Computed values

PBEsol run on Sc3Zn2Ga (P4/mmm) (remark: without LO-TO splitting) finished: highest optical phonon frequency at Γ = 223 cm⁻¹
SevenNet-l3i5 (machine-learned potential) run on SrNi2Al9 (P6/mmm), Cu substituting for Ni, 1 in 12 finished: substitution energy = 1.31 eV
PBEsol+U run on Y6NiBr10 (P-1), (001) surface, 8.3 Å film finished: ionization potential (IP) = 3.95 eV
PBEsol run on (110)-oriented HfZrRuCo surface (#216), 4.5 Å film finished: γ_surf = 1.92 J/m2
r2SCAN+D3(BJ)-ATM run on (112̄0)-oriented NaYSSe surface (#160), 8.0 Å film finished: γ_surf = 0.94 J/m2
AM05 run on Ba2LiOsO6 (Fm-3m), neutral Li-on-Os antisite, 40-atom cell, from the pure elements (remark: doubtful: it includes the strain energy of another functional's geometry) finished: defect formation energy = 7.18 eV
HSE06+D3(BJ) run on InSiTe₃ (#162) finished: theoretical largest gap near EF = 0.821 eV, theoretical gap between the highest occupied and lowest unoccupied levels = 0.821 eV
HSE06 run on BaPtAl₂ (#63), Al_Pt× center, 32-atom cell, from the pure elements (remark: doubtful: it includes the strain energy of another functional's geometry) finished: defect formation energy = 2.52 eV
HSE06 run on In4AsPSb2 (I-4) finished: conduction-band effective mass = 0.03 mₑ
HSE06 run on Mg₂ScZn (#216), V_Zn× center, 32-atom cell finished: electronic density of states near the Fermi level (within about 0.4 eV) = 0.383 states/eV per atom
PBEsol run on CaAg₂GeSi (#107), Si_Ge× center, 25-atom cell, from the pure elements finished: defect formation energy = 0.00 eV
HSE06 run on Hf2N (P-3m1), (10-10) surface, 11.1 Å film (remark: doubtful: it includes the strain energy of another functional's geometry) finished: γ_surf = 2.76 J/m2
PBEsol run on (112̄0)-oriented Co₂AgAl₄ surface (#166), 7.0 Å film finished: magnetic moment = 0.24 μB/atom
PBEsol run on GeSiC₃ (#44), B_C center (next to 3 C), 1 in 30 (remark: doubtful: it relaxed to a cell whose proportions differ from the given one's by over 8%) finished: electronic density of states near the Fermi level (within about 0.4 eV) = 0.099 states/eV per atom
r2SCAN run on Ga₂AlAsSb₂ (#1) finished: median optical transition energy = 3.712 eV
LDA run on (001)-oriented TiMo₆ surface (#69), 15.4 Å film finished: theoretical band-gap energy = 0.00 eV